DFT results

* h-boron nitride (P6₃/mmc, No. 194), B-on-N antisite next to a Mg substitutional on B, at the measured lattice, charge -1, atom: Mg with 3 N at 1.93 to 2.24 Å and 1 B at 2.31 Å, part of the defect: HSE06 ΔSCF on r2SCAN geometries (remark: such values missed their lab check, which had only other elements; the frozen core may make Mg's shifts 10 to 20% too large; less sure, as charge may have moved towards the hole) ΔE_B(Mg 2p) relative to Mg_B (q = -1) 1.57 eV